Simulation summary

[HSE] orthorhombic K2HN3C3O3 (space group Cmcm), substitutional Si on the C site (Si_C) (site 2 of 2), on 1 of 6 sublattice sites: lattice parameter a = 13.66 Å, lattice parameter b = 6.732 Å, unit-cell edge length c = 7.031 Å, mean distance between the dopant and its 3 nearest neighbours = 1.616 Å, relative change in volume per atom = 5.034 %
[r²SCAN] monoclinic Ga3In3PSb5 (space group Cm), substitutional Cd on the In site (Cd_In) (next to 1 P and 3 Sb), on 1 of 9 sublattice sites: lattice parameter a = 14.60 Å, lattice parameter b = 4.363 Å, unit-cell edge length c = 12.55 Å, mean distance between the dopant and its 4 nearest neighbours = 2.742 Å, relative change in volume per atom = -0.321 %
[r²SCAN] rhombohedral N4TiV2Zr (space group R3m): lattice parameter a = 3.022 Å, unit-cell edge length c = 58.67 Å
[r²SCAN] SiWO5 (space group C2/c), Ge substituting for Si, 1 in 4: lattice parameter a = 7.483 Å, lattice parameter b = 7.447 Å, unit-cell edge length c = 7.358 Å, mean distance between the dopant and its 4 nearest neighbours = 1.734 Å, relative change in volume per atom = 1.290 %
[r2SCAN+D3(BJ)] hexagonal In4SSe3 (space group P-6m2), substitutional Bi on the Se site (Bi_Se) (site 2 of 3), on 1 of 18 sublattice sites: lattice parameter a = 3.988 Å, unit-cell edge length c = 33.86 Å, mean distance between the dopant and its 3 nearest neighbours = 2.896 Å, relative change in volume per atom = 1.054 %
[r²SCAN] orthorhombic BeN2Si (space group Pna21), substitutional Co on the Si site (Co_Si), on 1 of 8 sublattice sites: lattice parameter a = 4.998 Å, lattice parameter b = 5.765 Å, unit-cell edge length c = 4.693 Å, mean distance between the dopant and its 4 nearest neighbours = 1.862 Å, relative change in volume per atom = 1.394 %
[GGA-PBEsol] tetragonal Fe6MnNiPt2 (space group P4mm), substitutional Cr on the Fe site (Cr_Fe) (next to 8 Fe and 4 Ni), 16.7% Cr substitution (remark: doubtful): lattice parameter a = 2.573 Å, unit-cell edge length c = 17.72 Å, mean distance between the dopant and its 12 nearest neighbours = 2.500 Å, relative change in volume per atom = -1.356 %
[r²SCAN] gamma-O5Ti3, substitutional Al on the O site (Al_O) (site 1 of 3), on 1 of 20 sublattice sites: lattice parameter a = 9.861 Å, lattice parameter b = 5.105 Å, unit-cell edge length c = 7.351 Å, mean distance between the dopant and its 4 nearest neighbours = 1.874 Å, relative change in volume per atom = 1.444 %